First-principles data

When tetragonal TaPdGa (space group I4mm, no. 107) is calculated with r2SCAN meta-GGA, the average QTAIM atomic volume of Ta is 15.5 Å^3, the average QTAIM atomic volume of Pd is 17.3 Å^3 and the average QTAIM atomic volume of Ga is 13.5 Å^3. We ran r2SCAN+rVV10 on tetragonal K8SrTe6 (space group I-42m, no. 121) and found that its average QTAIM atomic volume of K is 22.9 Å^3, its average QTAIM atomic volume of Sr is 24.6 Å^3 and its average QTAIM atomic volume of Te is 58.6 Å^3. When monoclinic ScSeS (space group C2/m, no. 12) is calculated with r2SCAN meta-GGA, the average QTAIM atomic volume of Sc is 10.5 Å^3, the average QTAIM atomic volume of Se is 29.5 Å^3 and the average QTAIM atomic volume of S is 28.1 Å^3. When tetragonal Ca4H6O (space group P4_2/nmc, no. 137) is calculated with r2SCAN meta-GGA, the average QTAIM atomic volume of Ca is 13.8 Å^3, the average QTAIM atomic volume of O is 20.1 Å^3 and the average QTAIM atomic volume of H is 13.7 Å^3. When triclinic CeSe4Br6 (space group P-1, no. 2) is calculated with r2SCAN+rVV10, the average QTAIM atomic volume of Ce is 18.8 Å^3, the average QTAIM atomic volume of Se is 26.4 Å^3 and the average QTAIM atomic volume of Br is 37.7 Å^3. We ran r2SCAN meta-GGA on TaCu2Au3 (space group P4/mmm) and found that its average QTAIM atomic volume of Ta is 14.4 Å^3, its average QTAIM atomic volume of Cu is 11.1 Å^3 and its average QTAIM atomic volume of Au is 18.7 Å^3. When monoclinic Y6Au2S (space group P2_1/c, no. 14) is calculated with r2SCAN meta-GGA, the average QTAIM atomic volume of Y is 22.2 Å^3, the average QTAIM atomic volume of Au is 42.7 Å^3 and the average QTAIM atomic volume of S is 26.5 Å^3. When orthorhombic Pt2FeAl (space group Pmmn, no. 59) is calculated with r2SCAN meta-GGA, the average QTAIM atomic volume of Pt is 20.9 Å^3, the average QTAIM atomic volume of Fe is 10.0 Å^3 and the average QTAIM atomic volume of Al is 5.2 Å^3. We ran r2SCAN meta-GGA on hexagonal NbSn2 (space group P6_222, no. 180) and found that its average QTAIM atomic volume of Nb is 17.5 Å^3 and its average QTAIM atomic volume of Sn is 22.3 Å^3. We ran r2SCAN meta-GGA on orthorhombic SrPt2In4 (space group Pnma, no. 62) and found that its average QTAIM atomic volume of Sr is 18.3 Å^3, its average QTAIM atomic volume of Pt is 26.7 Å^3 and its average QTAIM atomic volume of In is 21.2 Å^3. When cubic Ba2MnScO6 (space group Fm-3m, no. 225) is calculated with r2SCAN+U, the average QTAIM atomic volume of Ba is 20.8 Å^3, the average QTAIM atomic volume of Mn is 6.7 Å^3, the average QTAIM atomic volume of Sc is 8.3 Å^3 and the average QTAIM atomic volume of O is 12.4 Å^3. We ran r2SCAN+rVV10 on Li2SrZrCl8 (space group P-1) and found that its average QTAIM atomic volume of Li is 3.7 Å^3, its average QTAIM atomic volume of Sr is 19.4 Å^3, its average QTAIM atomic volume of Zr is 11.6 Å^3 and its average QTAIM atomic volume of Cl is 33.9 Å^3.